First-principles data

a-HfO2 with a surface OH coverage of 6.7 per nm², reaction [C2H5O]* + HfI4 → I* + [C2H5O]HfI3 at a full inhibitor layer of ethanol (bound by EtOH + OH* → C2H5O* + H2O; 5.9 per nm²), less one molecule per cell,, 1.19 nm² supercell, gas pressure 10 Pa | transition-state theory on r2SCAN+rVV10 (remark: not checked against measurements; a lower path may exist; from a constrained structure, not a true saddle; in the adsorbed product the ligand only bridges to the surface; one patch of a glass that a learned potential made; the top may be a constrained point on the way into the layer; with estimated vibrations) | log10(r_net / s⁻¹) per site at 150 °C, competing reactions neglected -2.0 | log10(r_net / s⁻¹) per site at 250 °C, competing reactions neglected -2.0 | log10(r_net / s⁻¹) per site at 350 °C, competing reactions neglected -2.0
a-SiO2 with a surface OH coverage of 4.1 per nm², reaction [C5H9O2]* + Ru(tmm)(CO)3 → [C5H9O2]Ru(tmm)(CO)2* + CO (Ru(tmm)(CO)3 = tricarbonyl(trimethylenemethane)ruthenium) at a full inhibitor layer of pivalic acid (bound by tBuCOOH + OH* → C5H9O2* + H2O; 2.8 per nm²), 1.45 nm² supercell, gas pressure 10 Pa | transition-state theory on ωB97M-V//r2SCAN+rVV10 (remark: not checked against measurements; an unconfirmed saddle; one patch of a glass that a learned potential made; the slab has a lower form; with estimated vibrations) | log10(r_net / s⁻¹) per site at 150 °C, competing reactions neglected -17.3 | log10(r_net / s⁻¹) per site at 250 °C, competing reactions neglected -14.3 | log10(r_net / s⁻¹) per site at 350 °C, competing reactions neglected -12.3
clean (0001) facet of Ru, reaction [C6H15O3Si]* + HfCp(NMe2)3 → NMe2* + [C6H15O3Si]Hf(C5H5)(NMe2)2* (HfCp(NMe2)3 = (cyclopentadienyl)tris(dimethylamido)hafnium) at a full inhibitor layer of trimethoxy(propyl)silane (bound by Si(nPr)(OMe)3 → SiC6H15O3* + ½ H2; 1.9 per nm²), 1.57 nm² supercell, gas pressure 10 Pa | transition-state theory on rev-vdW-DF2//r2SCAN+rVV10 (remark: not checked against measurements; an unconfirmed saddle; the product can fall back, so it assumes a further step that takes 1 s; with estimated vibrations) | log10(r_net / s⁻¹) per site at 150 °C, competing reactions neglected -29.6 | log10(r_net / s⁻¹) per site at 250 °C, competing reactions neglected -26.4 | log10(r_net / s⁻¹) per site at 350 °C, competing reactions neglected -25.4
amorphous Si3N4 with 4.3 NH2 and 4.3 NH per nm², reaction [C4H7O2]* + Hf(NMe2)4 → NMe2* + [C4H7O2]Hf(NMe2)3 (Hf(NMe2)4 = tetrakis(dimethylamido)hafnium) at a full inhibitor layer of butanoic acid (bound by nPrCOOH + NH2* → C4H7O2* + NH3; 4.3 per nm²), 1.16 nm² cell, gas at 10 Pa | transition-state theory on rev-vdW-DF2//r2SCAN+rVV10 (remark: not checked against measurements; from a constrained structure, not a true saddle; its edge-sharing tetrahedra may be unusually reactive; one patch of a glass that a learned potential made; the final products' energy is unknown; the slab has a lower form; with estimated vibrations) | log10(r_net / s⁻¹) per site at 150 °C, competing reactions neglected -58.9 | log10(r_net / s⁻¹) per site at 250 °C, competing reactions neglected -49.0 | log10(r_net / s⁻¹) per site at 350 °C, competing reactions neglected -42.2
bare TiN(100), reaction [C2H5O]* + MoCl5 → Cl* + [C2H5O]MoCl4 at a full inhibitor layer of ethanol (bound by EtOH → C2H5O* + ½ H2; 6.7 per nm²), less one molecule per cell,, 1.78 nm² cell, gas at 10 Pa | transition-state theory on optB88-vdW//r2SCAN+rVV10 (remark: not checked against measurements; no saddle was found; the adsorbed product is only the whole precursor, with a bridging ligand; the products lie above the transition state; with estimated vibrations) | log10(r_net / s⁻¹) per site at 250 °C, competing reactions neglected -0.4 | log10(r_net / s⁻¹) per site at 400 °C, competing reactions neglected 3.9 | log10(r_net / s⁻¹) per site at 550 °C, competing reactions neglected 4.0
clean (110) facet of W, reaction Hf(MeCp)2Me(OMe) → Hf(MeCp)2(OMe)* + Me* (Hf(MeCp)2Me(OMe) = methoxo(methyl)bis(methylcyclopentadienyl)hafnium) at a full inhibitor layer of 3-hexyne (bound by hexyne → C6H9* + ½ H2; 3.4 per nm²), less one molecule per cell,, 1.48 nm² supercell, gas pressure 10 Pa | transition-state theory on rev-vdW-DF2//r2SCAN+rVV10 (remark: not checked against measurements; from a constrained structure, not a true saddle; the product can fall back, so it assumes a further step that takes 1 s; with estimated vibrations) | log10(r_net / s⁻¹) per site at 150 °C, competing reactions neglected -23.4 | log10(r_net / s⁻¹) per site at 250 °C, competing reactions neglected -22.3 | log10(r_net / s⁻¹) per site at 350 °C, competing reactions neglected -21.4
Si(110), with one H on each top Si atom, reaction Si-H* + SnCl4 → Si-Cl* + SnHCl3, 1.25 nm² cell, gas at 10 Pa | transition-state theory on r2SCAN+rVV10 (remark: this method missed its lab check on sticking probabilities) | log10(r_net / s⁻¹) per site at 150 °C, competing reactions neglected -12.7 | log10(r_net / s⁻¹) per site at 250 °C, competing reactions neglected -10.3 | log10(r_net / s⁻¹) per site at 350 °C, competing reactions neglected -8.6 | log10(r_net / s⁻¹) per site at 450 °C, competing reactions neglected -7.4
a-Al2O3 with a surface OH coverage of 7.2 per nm², reaction [C5H7O2]* + Mo(NtBu)2(NMe2)2 → NMe2* + [C5H7O2]Mo(NtBu)2(NMe2) (Mo(NtBu)2(NMe2)2 = bis(tert-butylimido)bis(dimethylamido)molybdenum) at a full inhibitor layer of acetylacetone (enol) (bound by Hacac + OH* → C5H7O2* + H2O; 3.6 per nm²), 1.11 nm² supercell, gas pressure 10 Pa | transition-state theory on r2SCAN+rVV10 (remark: not checked against measurements; a lower path may exist; crowded by its periodic images; from a constrained structure, not a true saddle; one patch of a glass that a learned potential made; the final products' energy is unknown; the slab has a lower form; with estimated vibrations) | log10(r_net / s⁻¹) per site at 150 °C, competing reactions neglected -69.8 | log10(r_net / s⁻¹) per site at 250 °C, competing reactions neglected -57.6 | log10(r_net / s⁻¹) per site at 350 °C, competing reactions neglected -49.2
clean (110) facet of Mo, reaction [C3H5O]* + MoCl5 → Cl* + [C3H5O]MoCl4* at a full inhibitor layer of acetone (bound by acetone → C3H5O* + ½ H2; 4.6 per nm²), 1.54 nm² supercell, gas pressure 10 Pa | transition-state theory on optB88-vdW//r2SCAN+rVV10 (remark: not checked against measurements; each molecule is taken to wait as the bound ion; from a constrained structure, not a true saddle; the adsorbed precursor is ionized, so this holds only at about one per cell; the product can fall back, so it assumes a further step that takes 1 s; the top may be a constrained point on the way into the layer; with estimated vibrations) | log10(r_net / s⁻¹) per site at 250 °C, competing reactions neglected -2.1 | log10(r_net / s⁻¹) per site at 400 °C, competing reactions neglected -3.2 | log10(r_net / s⁻¹) per site at 550 °C, competing reactions neglected -5.2
OH-terminated a-MoO3 (4.1 OH/nm²) as a model for molybdenum native oxide, reaction O-H* + Hf(OiPr)4 → O-Hf(OiPr)3* + iPrOH (Hf(OiPr)4 = tetraisopropoxohafnium), 1.46 nm² supercell, gas pressure 10 Pa | transition-state theory on optB88-vdW//r2SCAN+rVV10 (remark: r2SCAN+rVV10 missed its lab check on sticking probabilities; an upper limit; includes a rearrangement of the surface; no saddle was found; one patch of a glass that a learned potential made; with estimated vibrations) | log10(r_net / s⁻¹) per site at 150 °C, competing reactions neglected 4.1 | log10(r_net / s⁻¹) per site at 250 °C, competing reactions neglected 4.1 | log10(r_net / s⁻¹) per site at 350 °C, competing reactions neglected 4.0 | log10(r_net / s⁻¹) per site at 450 °C, competing reactions neglected 4.0
clean (111) facet of Cu, reaction [C2H3O2]* + HfCl4 → Cl* + [C2H3O2]HfCl3* at a full inhibitor layer of acetic acid (bound by AcOH → C2H3O2* + ½ H2; 6.7 per nm²), less one molecule per cell,, 1.48 nm² supercell, gas pressure 10 Pa | transition-state theory on r2SCAN+rVV10 (remark: not checked against measurements; a higher saddle may lie on the way; from a constrained structure, not a true saddle; the product can fall back, so it assumes a further step that takes 1 s; with estimated vibrations) | log10(r_net / s⁻¹) per site at 150 °C, competing reactions neglected -4.5 | log10(r_net / s⁻¹) per site at 250 °C, competing reactions neglected -3.7 | log10(r_net / s⁻¹) per site at 350 °C, competing reactions neglected -3.1